Simulation summary

Formula  Space group  System  observed  Theory  Remark  Result
SrPbTa2O7  C2, No. 5  -  -  r2SCAN  -  conduction-band effective mass 1.01 m_0
Mn3Co4Si  I4/mmm, No. 139  Al_Si center, 1 of 4 replaced  -  r2SCAN+rVV10  -  substitution energy 0.58 eV
Pd2Si  P-62m  -  Debye temperature 337 K (calorimetric, low-temperature specific heat)  MACE-MPA-0 (machine-learned potential)  -  single-crystal elastic constant C44 86.85 GPa; Poisson's ratio ν_H in the Hill approximation 0.370; longitudinal sound speed in the polycrystalline material 5.093 km/s; polycrystalline transverse sound velocity 2.316 km/s; θ_D^el 319.1 K
FeCoB2  Amm2, No. 38  -  -  PBEsol+DMFT  -  maximum PM-phase persistent d-shell moment 0.526 μB; largest equal-time local magnetic moment of any d shell 1.763 μB; quasiparticle mass enhancement factor m*/m_b 1.740
Ni3Sn  P63/mmc  (10-10) surface, 13.6 Å film  -  HSE03  doubtful: it includes the strain energy of another functional's geometry  surface energy γ 1.50 J m-2
Hf4NbMoC6  Amm2, No. 38  -  -  AM05  -  average DOS within approximately ±0.4 eV of the Fermi level 0.429 states/eV per atom
Fr2KAgF6  Fm-3m  neutral F interstitial, 30-atom cell, from the pure elements  -  PBEsol  -  E_form 0.57 eV
CoPtCu2  P4mm, No. 99  (110) face, 7.5 Å thick film  -  HSE06  -  average DOS within approximately ±0.2 eV of the Fermi level 0.356 states/eV per atom; DOS spin polarization near E_F -35.18 %; maximum local spin moment 2.338 μB
UWC2  Pnma, No. 62  -  -  MS-B86bl  doubtful: it includes the strain energy of another functional's geometry  ΔE_f -0.26 eV/atom
ordered Mg0.8Zn0.2Rh  P4/mmm, No. 123  (110) face, 8.7 Å thick film  -  r2SCAN  -  mean nearest-neighbor separation 2.616 Å; film thickness (nucleus to nucleus) 6.736 Å; minimum interatomic distance 2.526 Å
SrMgBiI  R-3m, No. 166  -  -  HISS  -  calculated band-gap energy 2.08 eV
WAl5  P6_322, No. 182  La_W center, 12.5% La-doped  -  HSE06  -  average DOS within approximately ±0.4 eV of the Fermi level 0.222 states/eV per atom
Sr3Ta2O8  R-3m  neutral Sr vacancy (4-fold site), 52-atom cell, from the pure elements  -  SevenNet-0 (machine-learned potential)  doubtful: the cell's symmetry or starting geometry may have kept it from a lower structure  E_form 6.64 eV
WTiO4  P2_1, No. 4  -  -  HISS+SOC  -  calculated band-gap energy 0.48 eV
ScOI  -  2D slab  -  PBEsol  -  conduction band minimum below the vacuum level 3.74 eV
D024 TiPt3  P6_3/mmc, No. 194  In_Ti center (site 1 of 2), 1 of 8 replaced  -  HISS  doubtful: the average over energy may be far from the value at the Fermi level itself, and can even change the other way  average DOS within approximately ±0.4 eV of the Fermi level 0.307 states/eV per atom
Ag2ZnI4  Pmn2_1, No. 31  Ga_Zn center, 1 of 4 replaced  -  r2SCAN+D4  -  substitution energy 1.32 eV
Ta3PbS6  P63/mcm  Sb substituting for Ta (site 1 of 2), 1 in 12  -  HSE06  -  average DOS within approximately ±0.4 eV of the Fermi level 0.239 states/eV per atom
Pd3Se  I-4, No. 82  -  -  r2SCAN  -  V/N 15.9 Å3/atom
BaLaNi2As2  P-3m1, No. 164  (11-20) face, 4.1 Å thick film  -  r2SCAN  -  electron work function 3.36 eV
BaAgSbSe3  P2_1/m, No. 11  -  -  rev-vdW-DF2  doubtful: it includes the strain energy of another functional's geometry  ΔE_f -0.81 eV/atom
RuCoNi6Si8  Pm, No. 6  -  -  rev-vdW-DF2  -  average DOS within approximately ±0.4 eV of the Fermi level 0.303 states/eV per atom
Sc5Pd2Au  I4/mcm, No. 140  Zr_Sc center (12-fold site), 1 of 20 replaced  -  r2SCAN+SOC  doubtful: it includes the strain energy of another functional's geometry  substitution energy 0.48 eV
YCu2Ga2  P4/nmm, No. 129  neutral Ga_Cu center (4-fold site), relative to the pure elements, supercell of 30 atoms  -  BEEF-vdW  doubtful: it includes the strain energy of another functional's geometry  E_form -0.29 eV